HfZrIr4Ga2 (Cmmm, no. 65); DFT-PBEsol; volume per atom 15.5 A^3/atom
NbNiCuAl (F-43m, no. 216); mBEEF; calculated E_g 0.00 eV
B3N2Sb (P3m1); BEEF-vdW; volume per atom 10.4 A^3/atom
IrAl6Si2 (P-62m); MACE-MPA-0 (machine-learned potential); bulk modulus K 103 GPa
B2NP (I-42d), +2% uniaxial strain along [100]; DFT-PBEsol (remark: without LO-TO splitting); top zone-centre optical mode 915 cm-1
TiNb2Pt (P42/mmc, no. 131); rSCAN; N(E) within ~0.2 eV of E_F 0.667 states/eV per atom
AgTl4AlSe8 (P-42m, no. 111); DFT-HSE06; calculated direct gap E_g,dir 0.710 eV
BiSbGeO5 (Cm); DFT-PBEsol; static dielectric constant κ 36.4